{"formula": "NbTi3O8", "sg": "P2/m", "xc": "optB86b-vdW", "remark": "doubtful: it includes the strain energy of another functional's geometry", "ΔE relative to C2/m [meV/atom]": -4.93}
{"formula": "rhombohedral ordered PbS0.5Se0.5", "sg": "No. 166", "xc": "SevenNet-l3i5 (machine-learned potential)", "ΔE relative to C2/m [meV/atom]": -1.12}
{"formula": "orthorhombic ordered Mg0.75Zn0.25O", "sg": "No. 65", "xc": "WC", "remark": "doubtful: it includes the strain energy of another functional's geometry", "ΔE relative to C2/m [meV/atom]": 0.70}
{"formula": "VO2", "sg": "Fm-3m", "xc": "AM05", "remark": "doubtful: it includes the strain energy of another functional's geometry", "ΔE relative to C2/m [meV/atom]": 332.7}